| Crystal | System | Functional | Remark | Net Mo growth per cycle (100 °C) [atoms/nm²] | Net Si growth per cycle (100 °C) [atoms/nm²] |
|---|---|---|---|---|---|
| MoSi₂ growth on Si-terminated h-MoSi₂(10-11) by thermal ALD with sequential Mo(C₆H₆)₂ and SiH₂I₂ pulses | doses: 10 Pa for 2 s then 100 Pa for 10 s, with 5 s purges | a mean-field microkinetic model on optB88-vdW//rev-vdW-DF2 (worse than guessing on published processes) | this model missed its lab check; the model has no sink for the precursor's carbon, so any that stays limits growth; some by-products' volatility is assumed; saturation is unsure, as dense layers rebuild the surface; no growth of MoSi2; that may be false, as this functional puts deposition too far uphill; the lack of growth may be false, as a ligand can't leave in the model | 0.00 | 0.00 |